Relaxed structures from a DFT study of the aqueous cleavage of the B-N bond of B(NH2)2-NHB(NH2)2 (a cluster model of boron nitride) by OH⁻; 3 further explicit waters

They can include metastable forms and fragments. Learned potentials proposed many of the starting structures.

The reactants' complex (2 B, 16 H, 5 N and 4 O atoms, charge -1, singlet), relaxed in B3LYP-D4 in a continuum of water:
27
pbc="F F F"
N -1.051 1.639 1.097
B -0.459 0.614 1.919
N -1.05 0.318 3.185
N 0.67 -0.172 1.464
B 1.634 0.003 0.41
N 2.466 -1.11 0.025
N 1.749 1.24 -0.329
O 0.746 -2.536 -1.954
O -1.477 -1.132 -2.178
O -0.214 1.168 -2.526
O -2.992 -0.206 -0.232
H -0.621 1.963 0.239
H -1.665 2.336 1.509
H -1.888 0.775 3.527
H -0.692 -0.397 3.808
H 0.811 -1.024 2.004
H 2.535 -1.925 0.628
H 3.323 -0.951 -0.498
H 2.577 1.37 -0.906
H 1.488 2.112 0.123
H 1.299 -2.026 -1.324
H -0.707 0.294 -2.418
H -1.976 -1.377 -2.97
H -0.111 -2.007 -2.043
H -2.435 -0.575 -0.991
H 0.433 1.179 -1.788
H -2.394 0.427 0.22

The products' complex (2 B, 16 H, 5 N and 4 O atoms, charge -1, singlet), relaxed in B3LYP-D4 in a continuum of water:
27
pbc="F F F"
N -1.027 -2.414 -2.523
B -0.474 -1.568 -1.514
N 0.886 -1.746 -1.07
N -1.271 -0.515 -0.921
B 0.966 1.161 1.234
N 2.241 0.524 0.959
N 0.81 2.546 0.76
O -0.061 0.493 1.796
O -0.217 1.998 -1.864
O 0.253 -2.129 1.847
O -2.382 1.654 1.815
H -0.488 -3.121 -3.01
H -2 -2.375 -2.805
H 1.382 -0.976 -0.621
H 1.513 -2.344 -1.601
H -1.012 -0.189 0.012
H 2.478 -0.359 1.4
H 3.062 1.057 0.687
H 0.062 3.093 1.18
H 1.644 3.117 0.638
H -1.468 1.204 1.828
H -0.628 1.121 -1.668
H -2.28 -0.543 -1.042
H 0.13 -1.127 1.877
H 0.483 -2.281 0.909
H 0.165 2.254 -0.986
H -2.767 1.466 2.682

An intermediate (2 B, 16 H, 5 N and 4 O atoms, charge -1, singlet), relaxed in B3LYP-D4 in a continuum of water:
27
pbc="F F F"
N 1.689 2.167 0.844
B 1.546 0.71 0.751
N 2.668 -0.045 0.264
N 0.298 0.096 1.05
B -0.203 -1.292 0.647
N -1.639 -1.493 1.202
N -0.293 -1.438 -0.919
O 0.779 -2.306 1.198
O -3.206 0.474 0.155
O -1.339 0.701 -1.955
O 0.518 2.75 -1.726
H 1.046 2.663 1.457
H 2.626 2.555 0.927
H 3.596 0.355 0.174
H 2.656 -1.058 0.281
H -0.45 0.748 1.271
H -1.63 -1.484 2.225
H -2.018 -2.407 0.941
H -0.922 -0.207 -1.561
H 0.647 -1.506 -1.317
H -0.768 -2.301 -1.198
H -2.661 -0.27 0.587
H -2.677 0.678 -0.645
H -1.617 0.494 -2.86
H -0.136 2.017 -1.821
H 0.95 2.587 -0.851
H 0.542 -3.187 0.878

An intermediate (2 B, 16 H, 5 N and 4 O atoms, charge -1, singlet), relaxed in B3LYP-D4 in a continuum of water:
27
pbc="F F F"
N -1.35 2.028 0.136
B -1.661 0.663 0.323
N -2.861 0.209 0.918
N -0.644 -0.361 -0.115
B 0.508 -0.806 1.003
N 1.255 0.473 1.373
N 1.431 -1.828 0.344
O -0.231 -1.472 2.098
O 1.118 -2.054 -2.431
O 0.485 0.511 -2.643
O 1.897 1.941 -0.916
H -0.467 2.338 -0.256
H -1.963 2.78 0.432
H -3.086 -0.773 1.028
H -3.584 0.837 1.253
H -0.169 -0.037 -0.989
H 0.67 1.139 1.882
H 2.044 0.264 1.987
H 1.243 -2.036 -1.438
H 1.306 -2.761 0.736
H 2.418 -1.594 0.459
H -1.115 -1.234 -0.369
H 0.836 -1.109 -2.62
H -0.318 0.868 -3.048
H 1.351 1.456 -1.607
H 1.726 1.421 -0.078
H -0.838 -0.862 2.541
